Simulation summary

formula	case	method	Wiberg bond index of the Ti–O bond to the leaving group	intrinsic atomic orbital partial charge on the central titanium atom [e]	leaving-oxygen IAO charge [e]	Wiberg bond index of the forming Ti–F bond
the first transition state in the aqueous cleavage of the Ti-O bond of TiF3-OSi(OH)3 (a cluster model of a silicate of Ti) by HF with H3O⁺	3 further explicit waters, etchant at 1 mol/L, its parts already together, a path on which the metal first binds the new group; at this point: Ti-F forms and H transfer	ωB97M-V/SMD//B3LYP-D4	0.89	1.66	-0.89	0.06
the second transition state in the aqueous cleavage of the Ti-O bond of Ti(OH)3-OTi(OH)3 (a cluster model of TiO2) by HF2⁻	no further explicit waters, etchant at 1 mol/L, a path on which the metal first binds the new group; at this point: Ti-F forms	ωB97M-V/SMD//B3LYP-D4	0.93	1.55	-0.77	0.09